With a mean-field microkinetic model on rev-vdW-DF2 (worse than guessing on published processes), we obtain for the Pt(acac)2/B2H6 thermal ALD process for Pt on Pt(111) (doses: 10 Pa for 2 s then 100 Pa for 10 s, with 5 s purges, acac: acetylacetonate) (remark: this model missed its lab check; the model has no sink for the precursor's carbon, so any that stays limits growth; saturation is unsure, as dense layers rebuild the surface; no growth of Pt, with solid B13C2 favoured; that may be false, as this functional puts deposition too far uphill) a net Pt deposition per ALD cycle at 100 °C of 0.00 atoms/nm².